Formula & System & Functional & Remark & Result \\
\hline
Si(111) with one H bonded to every outermost Si atom & etch step (*Si)2Si(OH)2 + H2O(g) + NH3(g) → (*Si)Si(OH)3 + *SiH + NH3(g) (H2O breaking the Si-Si back bond, with NH3 as the proton's relay; once the site has reacted with 1 H2O), lateral cell area of 1.15 nm² & r2SCAN+rVV10 & not checked against measurements & co-adsorption energy of both molecules before reaction (negative if bound) -0.98 eV; reaction energy (from the separated reactants to the separated products) -0.79 eV; reaction energy (from the separated reactants to the adsorbed products, before desorption) -1.37 eV; desorption energy of the gaseous product 0.58 eV \\
α-cristobalite SiO$_{2}$(101) with 4.9 Q3 silanols (single Si-OH) per nm² & reaction O-GaMe2* + H2O + H2O → O-GaMe(OH)* + CH4 + H2O (co-reactant's ligand exchange; following O-H* + GaMe3 → O-GaMe2* + CH4; the grafted Ga is bonded to one O and one OH of the surface), 1.63 nm² slab cell & rev-vdW-DF2//r2SCAN+rVV10 & not checked against measurements & co-adsorption energy of both molecules before reaction (negative if bound) -1.48 eV; reaction energy (from the separated reactants to the separated products) -1.09 eV; reaction energy (from the separated reactants to the adsorbed products, before desorption) -2.03 eV; desorption energy of both gaseous products 0.94 eV \\